Computed values

Crystal	Space group	System	Functional	Remark	Result
gaseous SiI(OMe)	-	name: iodo(methoxo)silicon	ωB97M-V//ωB97X-D3(BJ)	not checked against measurements	IP_vert 9.01 eV; adiabatic ionisation energy 8.73 eV; vertical EA 0.31 eV; adiabatic electron affinity (AEA) 0.73 eV; anion vertical detachment energy 1.13 eV
CHNH* → CH* + NH* on N/Ti-terminated TiN(100)	-	-	RPBE//rev-vdW-DF2	-	ETS − EIS, with the adsorbed reactant as initial state 1.81 eV
dissociation of an isolated Rh(O)H₂ molecule into RhH₂ and O⁻ upon capture of a free electron	-	-	r²SCAN-D4//ωB97X-D3(BJ)	not checked against measurements	thermochemical reaction threshold ΔE(0 K) 2.41 eV
HfCl₃ adsorbate on the Si termination of HfSi(210) (axis convention b < c < a)	-	-	detailed balance with unit sticking on r²SCAN+rVV10//rev-vdW-DF2	the same calculation in rev-vdW-DF2 missed its lab check on binding energies	base-10 logarithm of the desorption rate constant in s⁻¹ at 200 °C -24.1; base-10 logarithm of the desorption rate constant in s⁻¹ at 300 °C -16.9; base-10 logarithm of the desorption rate constant in s⁻¹ at 400 °C -11.8
gas-phase dissociation TiCl3(OPh)⁺ → TiCl2(OPh) + Cl⁺	-	-	ωB97M-V//ωB97X-D3(BJ)	not checked against measurements	0 K dissociation energy 8.19 eV
C54 TiSi2(001) / 4 atomic planes of Mo2N (fcc metal with ordered N in half of its octahedral holes)(001) / C54 TiSi2(001) junction	-	bottom/middle/top, coincidence cell of 7:8:7 surface cells, strained by ≤ 2%, close-packed rows at 14° (middle vs bottom) and 14° (top vs middle), c > b > a	r2SCAN	an idealized interface	net charge per unit area of the bottom TiSi₂ from Bader analysis 0.9 e/nm²; net Bader charge per unit area of the Mo₂N -1.8 e/nm²; net Bader charge per unit area of the upper TiSi₂ 0.9 e/nm²
gas-phase reaction SnOBr₂⁻ → SnBr₂ + O⁻	-	-	ωB97M-V//ωB97X-D3(BJ)	not checked against measurements	0 K dissociation energy 3.88 eV
rhombohedral LaAlO₃	R-3c, #167	aluminum–oxygen divacancy (VAl–VO), ground-state configuration in each charge state	DD-r²SCAN	rough, as the host's stress is far from linear; not checked against measurements	lowest principal value of the force dipole tensor at defect charge q = -3, Fermi level at the top of the valence band (positive when it dilates the crystal) 3.0 eV; middle eigenvalue of the elastic dipole tensor, charge state -3, EF at the valence band maximum (positive for lattice expansion) 11.3 eV; largest eigenvalue of the defect force-dipole tensor at charge -3, with the Fermi level at the valence band edge (positive when the defect expands the lattice) 12.5 eV
polar o-ZrO₂ co-doped on the cation sublattice with Lu (3.12%) and Ta (3.12%)	-	no applied stress, one SQS realization with cell contents Zr₃₀LuTaO₆₄	r²SCAN+rVV10	-	effective coordination of Lu atoms 6.8; mean bond distance of Lu to its bonded neighbours 2.230 angstrom; effective coordination of Zr atoms 6.7; mean bond distance of Zr to its bonded neighbours 2.146 angstrom; effective coordination of Ta atoms 6.6; mean bond distance of Ta to its bonded neighbours 2.045 angstrom
gas-phase dissociation C4F10⁺ → n-C4F9 + F⁺	-	parent molecule: decafluorobutane	ωB97M-V//ωB97X-D3(BJ)	not checked against measurements	0 K dissociation energy 10.72 eV
SrHfO₃ (perovskite, 8 f.u.) with Nb-for-Hf substitution (×2) and Sr vacancy (×1)	-	most stable configuration found, fully relaxed, P1 symmetry, pseudocubic a ≤ b ≤ c	PBEsol	not checked against measurements; includes local shifts around the defects	polar displacement parallel to a averaged over hafnium sites 0.005 angstrom; mean Hf polar displacement along the b axis 0.006 angstrom; mean Hf polar displacement ⟨uc⟩ 0.022 angstrom
organosilicate glass (SiCOH) with two methyl groups to three Si (modelled as Si27C18O45H54)	-	reaction Si-CH3 + HBr → Si-Br + CH4 of one molecule with one Si-CH3 bond, at one 1.85 Å bond picked for a low transition state, with the attacked Si bonded to 3 O and 1 C, and the leaving C to 3 H and 1 Si at angles of 110°, 111° and 112° to the bond, at the transition state	r²SCAN+rVV10	the glass is a bond-switching model	imaginary normal-mode frequency with the remainder of the glass matrix immobilized 150 1/cm; r(Si_attacked–C_leaving) 2.32 angstrom; Si(attacked)–Br(molecule) distance 3.11 angstrom; internuclear distance r from the transferred H to the Br of the attacking molecule 2.18 angstrom; d(C_leaving–H_transferred) 1.18 angstrom